Calculated properties

## amorphous In-Ga-Zn-O (In:Ga:Zn = 2:3:1), In atom (bonded to 6 O; 3.72 Å from the defect) at an O vacancy holding one H (charge +1; as H on metal; the missing O was bonded to 2 In and 2 Ga; nearest metals Ga at 1.9 Å, In at 2.3 Å, Ga at 2.5 Å, In at 2.8 Å and Ga at 3.6 Å)
LAK on r²SCAN geometries results
remark: such values missed their lab check, which had only other elements; a learned potential made the glass
¹¹⁵In NMR quadrupolar coupling parameter C_Q: -263 MHz

## amorphous In-Zn-O with In:Zn = 5:1, In atom (bonded to 5 O; to 6 O without the defect; 2.64 Å from the defect) at an O vacancy (charge +2; the missing O was bonded to 3 In; nearest metals In at 2.5 Å, In at 2.6 Å, In at 2.6 Å, In at 3.4 Å and In at 3.4 Å)
DFT (r2SCAN) results
remark: such values missed their lab check, which had only other elements; a learned potential made the glass
¹¹⁵In NMR quadrupolar coupling parameter C_Q: -246 MHz
EFG asymmetry parameter η: 0.61

## amorphous InGaZnO4 (cooled at 3 K/ps), In atom (bonded to 5 O; 3.95 Å from the defect) at an O vacancy holding one H (charge -1; as H on metal; the missing O was bonded to 1 In, 1 Ga and 2 Zn; nearest metals Zn at 1.3 Å, Ga at 1.9 Å, Zn at 1.9 Å, In at 2.6 Å and Ga at 3.2 Å)
HSE06 on r²SCAN geometries results
remark: such values missed their lab check, which had only other elements; a learned potential made the glass; it may ionize in a larger cell; metals trap two of the electrons, and in HSE06 such forms are almost never as stable as charge +1; the sign means little, as η is near 1
¹¹⁵In NMR quadrupolar coupling parameter C_Q: -95 MHz

## amorphous In-Ga-O with In:Ga = 1:5, In atom (bonded to 6 O; to 5 O without the defect; 3.74 Å from the defect) at an O vacancy holding one H (charge +1; as H on metal; the missing O was bonded to 3 Ga; nearest metals Ga at 1.5 Å, Ga at 1.9 Å, Ga at 3.4 Å, Ga at 3.6 Å and Ga at 3.6 Å)
DFT (r2SCAN) results
remark: such values missed their lab check, which had only other elements; a learned potential made the glass; includes a lasting rearrangement of the glass
¹¹⁵In NMR quadrupolar coupling parameter C_Q: 200 MHz
EFG asymmetry parameter η: 0.76

## amorphous In-Zn-O with In:Zn = 2:1, In atom (bonded to 6 O at 2.10 to 2.28 Å), defect-free, melt-quenched sample 4
r²SCAN with semicore states results
remark: such values missed their lab check, which had only other elements; a learned potential made the glass
¹¹⁵In NMR quadrupolar coupling parameter C_Q: -180 MHz

## amorphous In-Zn-O with In:Zn = 1:5, In atom (bonded to 5 O; to 6 O without the defect; 2.67 Å from the defect) at an O vacancy (charge +2; the missing O was bonded to 2 In and 2 Zn; nearest metals Zn at 2.3 Å, Zn at 2.4 Å, In at 2.4 Å, In at 2.7 Å and Zn at 2.9 Å)
LAK on r²SCAN geometries results
remark: such values missed their lab check, which had only other elements; a learned potential made the glass
¹¹⁵In NMR quadrupolar coupling parameter C_Q: 268 MHz

## amorphous In-Ga oxide (In:Ga = 3:1), In atom (neighbours O at 2.06, 2.13, 2.16 and 2.19 Å; H at 1.87 Å; nearest metal Ga at 3.14 Å; 1.87 Å from the defect) at interstitial H (charge -1; as H on metal; nearest metals In at 1.9 Å, In at 2.0 Å, Ga at 2.7 Å, In at 3.2 Å and In at 3.2 Å)
DFT (r2SCAN) results
remark: such values missed their lab check, which had only other elements; a learned potential made the glass; usually not the lowest form at this charge; includes a lasting rearrangement of the glass; the sign means little, as η is near 1
¹¹⁵In NMR quadrupolar coupling parameter C_Q: 317 MHz
EFG asymmetry parameter η: 0.96

## amorphous In-Ga-Zn oxide (In:Ga:Zn = 4:1:1), In atom (with a share of the trapped electrons; neighbours O at 2.18, 2.22, 2.24 and 2.45 Å; nearest metal Ga at 2.68 Å; 1.72 Å from the defect) at an O vacancy holding one H (charge -1; as H on metal; the missing O was bonded to 1 In and 2 Ga; nearest metals Ga at 1.6 Å, In at 1.7 Å, Ga at 2.1 Å, In at 3.5 Å and In at 3.6 Å)
DFT (r2SCAN) results
remark: such values missed their lab check, which had only other elements; a learned potential made the glass; it may ionize in a larger cell; metals trap two of the electrons, and in HSE06 such forms are almost never as stable as charge +1
¹¹⁵In NMR quadrupolar coupling parameter C_Q: -262 MHz
EFG asymmetry parameter η: 0.34

## amorphous In-Zn-O with In:Zn = 1:1, In atom (bonded to 5 O; 2.76 Å from the defect) at an O vacancy holding two H (charge +2; as one H on metal and a hydroxyl; the missing O was bonded to 3 In and 1 Zn; nearest metals Zn at 1.8 Å, In at 2.2 Å, In at 2.3 Å, In at 2.8 Å and In at 3.0 Å)
DFT (r2SCAN) results
remark: such values missed their lab check, which had only other elements; a learned potential made the glass
¹¹⁵In NMR quadrupolar coupling parameter C_Q: 209 MHz
EFG asymmetry parameter η: 0.39

## amorphous In2O3, In atom (bonded to 6 O at 2.06 to 2.33 Å), defect-free, quenched sample 5
r²SCAN with semicore states results
remark: such values missed their lab check, which had only other elements; a learned potential made the glass
¹¹⁵In NMR quadrupolar coupling parameter C_Q: -187 MHz

## amorphous In-Ga-Zn-O (In:Ga:Zn = 2:1:3), In atom (bonded to 6 O; 3.85 Å from the defect) at an O vacancy (charge +2; the missing O was bonded to 2 In and 1 Zn; nearest metals In at 2.3 Å, In at 2.5 Å, Zn at 2.8 Å, Ga at 2.9 Å and Ga at 3.0 Å)
HSE06 on r²SCAN geometries results
remark: such values missed their lab check, which had only other elements; a learned potential made the glass
¹¹⁵In NMR quadrupolar coupling parameter C_Q: -141 MHz

## amorphous In-Ga-O with In:Ga = 1:2, In atom (bonded to 6 O at 2.12 to 2.35 Å), defect-free, melt-quenched sample 4
r²SCAN with semicore states results
remark: such values missed their lab check, which had only other elements; a learned potential made the glass
¹¹⁵In NMR quadrupolar coupling parameter C_Q: -238 MHz